First-principles data

crystal  space group  method  minimum optical phonon frequency ω_min at the Γ point (imaginary modes negative) [cm⁻¹]
Nb3Ge5As  C2  DFT-PBEsol  105.3
CuNiCo  Imm2  DFT-PBEsol  173.6